Computed values

At the r2SCAN+rVV10 level, a surface O atom (bonded to H and 2 Al, and to W of the adsorbate; donating 2 H bonds to O; 0.2 Å above the adsorbate-free surface's top heavy atom) beside the adsorbed product of the step W(CO)6 → W(CO)5* + CO on α-Al$_{2}$O$_{3}$ (0001) (hydroxylated, bridging OH: 15.3 nm⁻²) (coverage 0.73 per nm²) (remark: the product may have lower forms) shows a d_O-H of 0.98 Å, a distance from O to its nearest bonded Al neighbour of 1.88 Å, an O-Al bond length (max) of 2.11 Å, an interatomic distance of the O-W bond (substrate to adsorbate) of 2.36 Å and a shortest donated H···O hydrogen-bond length of 2.05 Å.

According to r2SCAN+rVV10, a surface O atom (bonded to H and 2 Zr, and to Hf of the adsorbate; 0.2 Å below the adsorbate-free surface's top heavy atom) beside the adsorbed product of the step O-H* + O-HfCl3* → (O)2HfCl2* + HCl (earlier: HfCl4 binds at O-H and loses Cl as HCl) on ZrO$_{2}$($\bar{1}$11) (monoclinic, hydroxylated, bridging OH at 4.5 nm⁻²) (coverage 0.75 per nm²) (remark: the product may have lower forms) has a d_O-H of 0.97 Å, a distance from O to its nearest bonded Zr neighbour of 2.19 Å, an O-Zr bond length (max) of 2.57 Å and an interatomic distance of the O-Hf bond (substrate to adsorbate) of 2.31 Å.

At the r2SCAN+rVV10 level, a surface O atom (bonded to H and Ta, and to Hf of the adsorbate; level with the adsorbate-free surface's top heavy atom) beside the adsorbed product of the step O-H* + O-Hf(NMe2)3* → (O)2Hf(NMe2)2* + HNMe2 (earlier: Hf(NMe2)4 binds at O-H and loses NMe2 as HNMe2) on amorphous Ta2O5 with 4.7 OH per nm² (coverage 0.79 per nm²) (remark: one small patch, and a learned potential made the glass; the surface is metastable, as it has a lower form; the product may have lower forms) shows a d_O-H of 0.96 Å, a d_O-Ta of 2.09 Å and an interatomic distance of the O-Hf bond (substrate to adsorbate) of 2.18 Å.